Calculated properties

the reaction MoO2I2* + Si* → MoO2I* + SiI* on the Mo(321) surface was studied in harmonic transition-state theory on optB88-vdW//rev-vdW-DF2 (remark: the same calculation in rev-vdW-DF2 missed its lab check on barriers; no saddle, and the path may rise further), where its lg(kf/s⁻¹) at 200 °C, site-normalised, unit coverages equals -8.0, its lg(kf/s⁻¹) at 300 °C, site-normalised, unit coverages equals -4.3 and its lg(kf/s⁻¹) at 400 °C, site-normalised, unit coverages equals -1.6.
Within r²SCAN ΔSCF on r²SCAN+rVV10 geometries, a Ti atom (in C3H11HfO6Ti; bonded to 4 O) of the adsorbed product of the step Hf-O-H* + Ti(OMe)4 → Hf-O-Ti(OMe)3* + MeOH (earlier: HfCl4 binds at O-H and loses Cl as HCl, then H2O replaces the grafted group's Cl with OH, releasing HCl (three times)) on (101) face of alpha-cristobalite SiO2 carrying 4.9 hydroxyls per square nanometre as single silanols (adsorbed at a surface density of 0.61 × 10¹⁴ per cm²) (remark: its lab check passed, but had no case like this; its calibration, in a metal, may not carry over; the product may have lower forms; less sure for a transition metal in a compound) is found to have a binding energy Eb of the titanium 2p3/2 level with respect to the vacuum level of the surface without adsorbates (calibrated to one measured line) of 463.37 eV.